Simulation summary

Formula  System  Method  Remark  Result
α-cristobalite SiO2(101) with 4.9 F per nm²  ligand transfer F* + BF2Cl → Cl* + BF3, which hands Cl to a top Si atom (originally bonded to 3 O and 1 F), 1.63 nm² cell  rev-vdW-DF2//r2SCAN+rVV10  r2SCAN+rVV10 missed its lab check on barriers  activation barrier (from the adsorbed state) 1.24 eV; transition-state energy (relative to the separated reactants) 1.02 eV; reverse barrier (from the adsorbed products) 1.33 eV; overall barrier (largest rise from any state to a later one, desorption included) 1.24 eV
dimerized silicon (100)-(2×1) with one Si–H bond per dimer atom  reaction Si-H* + Al(OiPr)3 → Si-Al(OiPr)2* + iPrOH (ligand exchange on a hydrogen-ended surface), simulation box cross-sectional area: 1.18 nm2  RPBE//r2SCAN+rVV10  not checked against measurements; crowded by its periodic images  activation barrier (from the adsorbed state) 0.93 eV; transition-state energy (relative to the separated reactants) 1.45 eV; reverse barrier (from the adsorbed products) 0.80 eV
H/Ge(111) at a coverage of one H on every top-layer Ge atom  etch step (*Ge)SiH3 + HCl(g) → *GeH + SiH3Cl(g) (HCl breaking the last Si-Ge back bond), simulation box with 1.25 nm² in-plane area  HSE06-D3(BJ)//r2SCAN+rVV10 with a ωB97M-V cluster correction  r2SCAN+rVV10 missed its lab check on barriers  activation barrier (from the adsorbed state) 1.56 eV; transition-state energy (relative to the separated reactants) 1.38 eV; reverse barrier (from the adsorbed products) 2.09 eV; overall barrier (largest rise from any state to a later one, desorption included) 1.56 eV